Computed values

Compound; Symmetry; Case; Theory; Remark; Voronoi atomic spin population ρ [electrons]
HfO2; Pca21, #29; Zr–Y defect pair (Zr_Hf–Y_Hf), charge 0, spin 1/2, about C1 symmetry, nucleus: Hf with 7 O at 2.03 to 2.25 Å, 2.25 Å from the atom with the most spin; r²SCAN on HSE06 geometries; the electron may be partly the host's own; -0.005